{"compound": "amorphous InGaZnO4 cooled from the melt at 270 K/ps", "system": "Zn atom (bonded to 3 O; 3.97 Å from the defect) at an O vacancy holding one H (charge +1; as H on metal; the missing O was bonded to 1 In and 2 Zn; nearest metals Zn at 1.8 Å, In at 2.2 Å, Zn at 2.3 Å, In at 2.8 Å and Ga at 3.1 Å)", "method": "r²SCAN", "remark": "not checked against measurements; a learned potential made the glass; includes a lasting rearrangement of the glass; without the cell's charged background, about 0.2 eV higher per unit of positive charge; with the core hole its sign may differ", "initial-state Zn 1s core-level binding energy shift relative to the Zn average in the defect-free film [eV]": 0.63, "initial-state chemical shift of the Zn 1s XPS binding energy from the same atom's defect-free value [eV]": -0.18}